Simulation summary

Formula; Space group; Method; Result
Cu₇As; No. 59; r2SCAN+rVV10; "mean atoms-in-molecules (AIM) basin volume for Cu 11.4 Å^3; mean atoms-in-molecules (AIM) basin volume for As 20.2 Å^3"
ScHf3Mo8; R3m; DFT (r2SCAN); "mean atoms-in-molecules (AIM) basin volume for Sc 11.0 Å^3; mean atoms-in-molecules (AIM) basin volume for Hf 15.2 Å^3; mean atoms-in-molecules (AIM) basin volume for Mo 19.8 Å^3"
ZrAl₂Si; No. 119; DFT (r2SCAN); "mean atoms-in-molecules (AIM) basin volume for Zr 15.4 Å^3; mean atoms-in-molecules (AIM) basin volume for Al 13.5 Å^3; mean atoms-in-molecules (AIM) basin volume for Si 23.3 Å^3"
CrNpCl₆; No. 12; r2SCAN+U+rVV10; "mean atoms-in-molecules (AIM) basin volume for Cr 9.3 Å^3; mean atoms-in-molecules (AIM) basin volume for Np 20.6 Å^3; mean atoms-in-molecules (AIM) basin volume for Cl 29.2 Å^3"
Cs₂Sr₂PuO₆; No. 12; r2SCAN+U; "mean atoms-in-molecules (AIM) basin volume for Cs 34.4 Å^3; mean atoms-in-molecules (AIM) basin volume for Sr 17.7 Å^3; mean atoms-in-molecules (AIM) basin volume for Pu 14.2 Å^3; mean atoms-in-molecules (AIM) basin volume for O 17.5 Å^3"
KMoO₂(PO₄); No. 70; DFT (r2SCAN); "mean atoms-in-molecules (AIM) basin volume for K 20.5 Å^3; mean atoms-in-molecules (AIM) basin volume for Mo 9.1 Å^3; mean atoms-in-molecules (AIM) basin volume for P 2.8 Å^3; mean atoms-in-molecules (AIM) basin volume for O 15.7 Å^3"
Ni₃Rh₁₃; No. 38; DFT (r2SCAN); "mean atoms-in-molecules (AIM) basin volume for Ni 10.5 Å^3; mean atoms-in-molecules (AIM) basin volume for Rh 13.9 Å^3"
Ba8Ni3Si43; R32; DFT (r2SCAN); "mean atoms-in-molecules (AIM) basin volume for Ba 25.4 Å^3; mean atoms-in-molecules (AIM) basin volume for Ni 16.7 Å^3; mean atoms-in-molecules (AIM) basin volume for Si 19.6 Å^3"
Rh₂Ir₃Cu; No. 15; DFT (r2SCAN); "mean atoms-in-molecules (AIM) basin volume for Rh 13.5 Å^3; mean atoms-in-molecules (AIM) basin volume for Ir 15.0 Å^3; mean atoms-in-molecules (AIM) basin volume for Cu 10.4 Å^3"
MnRhSi; Pnma; DFT (r2SCAN); "mean atoms-in-molecules (AIM) basin volume for Mn 11.2 Å^3; mean atoms-in-molecules (AIM) basin volume for Rh 18.3 Å^3; mean atoms-in-molecules (AIM) basin volume for Si 12.2 Å^3"
LaNiN; No. 131; DFT (r2SCAN); "mean atoms-in-molecules (AIM) basin volume for La 20.3 Å^3; mean atoms-in-molecules (AIM) basin volume for Ni 17.0 Å^3; mean atoms-in-molecules (AIM) basin volume for N 12.1 Å^3"
Zr₂VGa₂; No. 127; DFT (r2SCAN); "mean atoms-in-molecules (AIM) basin volume for Zr 16.0 Å^3; mean atoms-in-molecules (AIM) basin volume for V 17.1 Å^3; mean atoms-in-molecules (AIM) basin volume for Ga 21.6 Å^3"